Calculated properties

At the PBEsol level, W3MoO12 (space group P4/mmm) (remark: doubtful: the gap is so narrow that the bands may be inverted) shows an average electron effective mass of 0.21 mₑ. At the BLYP level, Mo_W in W (1 in 32) shows a density of states within about 0.4 eV of the Fermi energy of 0.494 states/eV per atom. According to Stillinger-Weber (force field), Zn2SeTe (space group P3m1) has an atomic volume of 26 Å³ per atom. At the r2SCAN level, an atomically thin sheet of Ti2SnZrSe8 (remark: doubtful) shows a work function of 5.9 eV. According to optB88-vdW, Ta3Nb2Si4C (space group Imm2) (remark: doubtful: the cell and its end members may not have kept one structure) has an enthalpy of mixing ΔH_mix from the Immm end members Ta3Nb2C5 and Ta3Nb2Si5 of 115.2 meV/atom. According to PBE, W_V (8-fold site) in hexagonal V5Si3 (1 in 20) has a lattice parameter a of 7.129 Å, a cell parameter along the c axis of 4.864 Å, a mean distance between the dopant and its 8 nearest neighbours of 2.529 Å and a relative change in volume per atom of 0.977 %. At the r2SCAN level, Br_S (site 1 of 4) in MoWNb2S8 (space group P-6m2, no. 187) (1 in 24) (remark: doubtful: it includes the strain energy of another functional's geometry) shows a ΔE_sub of -0.3 eV. At the optB86b-vdW level, As4P3Cl3 (space group Pc, no. 7) shows a calculated largest gap near E_F of 0.734 eV and a calculated highest occupied to lowest unoccupied eigenvalue gap of 0.734 eV.